Simulation summary

Compound	Symmetry	Functional	Result
BaSrGaNbO6	F-43m	DD-RSH-CAM with spin-orbit coupling	calculated excess of the least direct gap over the band gap by DD-RSH-CAM 0.00 eV
CaNi2O4	P21/m	DFT (r2SCAN)	shear modulus 67 GPa; Young's modulus 175 GPa